{"formula": "titanium nitride (TiN)", "sg": "No. 225", "case": "periodically ordered alloy containing 1 Cu_Ti per 8 Ti lattice sites, neutral Ti₇CuN₈ supercell, space group R3m, uniaxial tension along [100], all other stress components relaxed", "xc": "RPBE", "remark": "not checked against measurements; the cell distorts with no load, and only one orientation of that was followed; earlier instabilities weren't tested; the pure host has one before its peak", "ideal strength in tension (first peak of the true stress vs. strain curve) [GPa]": 14.8, "critical engineering strain εc at peak tensile stress [%]": 8.2, "relative change in theoretical tensile strength σth vs. the pure host [%]": -47.9}